Simulation summary

zirconium sulfide (Zr₂S₃) [R-3, rhombohedral], (11-20)-oriented surface, 9.2 Å film; HSE06 (remark: doubtful: it includes the strain energy of another functional's geometry); γ_surf: 0.76 J/m^2
4Ha-TaSe₂, two-dimensional crystal, 1 layer; LDA; calculated band gap E_g: 0.00 eV; vs expt.: bulk TaSe2 (2H, P63/mmc): band gap 0 eV (a metal, no gap)
Ti₈C₄N₃O [R-3m, rhombohedral], carbon-site boron (BC) (site 1 of 2), 1 in 8; r2SCAN; electronic DOS in a window of about ±0.4 eV centered on the Fermi energy: 0.322 states/eV per atom
manganese silicide (Mn₅Si) [P-62m, hexagonal], (10-10)-oriented surface, 7.3 Å film; PBEsol+DMFT; largest persistent d-electron local moment in the paramagnet: 3.037 Bohr magnetons; maximum instantaneous local moment of a d shell: 3.319 Bohr magnetons
InGa₂B₂Sb₅ [R3m, rhombohedral], (11-20)-oriented surface, 8.2 Å film; optPBE-vdW; electron affinity (EA): 4.43 eV
Lu2Zr2O7 [C2/m], (110) surface, 10.9 Å film; PBEsol; electron affinity (EA): 3.11 eV
sodium copper zirconium sulfide (Na₂Cu₂ZrS₄) [C2/m, monoclinic], (010)-oriented surface, 3.7 Å film; r2SCAN; ionization potential (IP): 5.08 eV
Mg2IrSi2 [P4/mbm]; HSE06; calculated band gap E_g: 0.00 eV
intermetallic BaLaAu₂Zn₂ [P-3m1, trigonal]; r2SCAN; electronic DOS in a window of about ±0.4 eV centered on the Fermi energy: 0.706 states/eV per atom
intermetallic YZr₂Pd₉ [P4/mmm, tetragonal], neutral zirconium-on-palladium antisite (ZrPd) (site 1 of 4), 24-atom cell, from the pure elements; PBEsol; E_f: 3.15 eV
intermetallic Zr₄NiAg [P4/mcc, tetragonal], (101)-oriented surface, 6.2 Å film; PBEsol; electronic DOS in a window of about ±0.2 eV centered on the Fermi energy: 1.325 states/eV per atom
half-Heusler TiPtGe, titanium-site vanadium, 1 in 8; PBEsol; total magnetization of the cell: 0.982 Bohr magnetons; maximum local spin moment: 1.061 Bohr magnetons
intermetallic Ca₄Pd₃Cu [Pmm2, orthorhombic]; r2SCAN; cell parameter a: 3.991 Å; lattice parameter b: 4.340 Å; c: 10.84 Å; density: 4.804 g/cm^3; avg. NN distance r_NN: 2.835 Å; average nearest-neighbor distance around Cu (CN = 2): 2.566 Å
titanium molybdenum nitride (Ti₂Mo₂N₃) [I4/mmm, tetragonal], (100)-oriented surface, 10.5 Å film; PBEsol; E_vac − E_F: 3.47 eV
Ba2NiO4 [I4/mmm]; HISS; calculated band gap E_g: 0.00 eV
intermetallic LaRhIn₂ [Cmcm, orthorhombic], (001)-oriented surface, 7.9 Å film; HSE06; E_vac − E_F: 3.78 eV
TlIO₄ [I4₁/a, tetragonal]; r2SCAN+SOC; calculated min. direct gap: 2.447 eV
Zr2V3W [R-3m]; HSE06; electronic DOS in a window of about ±0.4 eV centered on the Fermi energy: 1.127 states/eV per atom
scandium silver silicide (Sc₂AgSi₂) [P4/mbm, tetragonal], scandium-site erbium (ErSc), 1 in 12; HSE06; electronic DOS in a window of about ±0.4 eV centered on the Fermi energy: 0.369 states/eV per atom; spin polarization P close to the Fermi level: -0.35 %; total magnetization of the cell: 3.053 Bohr magnetons; maximum local spin moment: 3.032 Bohr magnetons
K3Cu2O4 [Cmcm], neutral K vacancy (6-fold site), 36-atom cell, from the pure elements; PBEsol; E_f: 1.82 eV
CaBiS₂Br [C2/m, monoclinic]; HSE12s; calculated band gap E_g: 2.70 eV
intermetallic PtNi₃Al₄ [I4/mmm, tetragonal]; r2SCAN; electronic DOS in a window of about ±0.2 eV centered on the Fermi energy: 0.404 states/eV per atom
intermetallic SrAl₁₂ [I4/mmm, tetragonal], neutral vacancy on the aluminum sublattice (VAl) (site 3 of 3), 52-atom cell, Al-rich; r2SCAN; E_f: 0.50 eV
Sc₃P₂Bi [P6₃/mmc, hexagonal]; r2SCAN; cell parameter a: 3.828 Å; c: 20.05 Å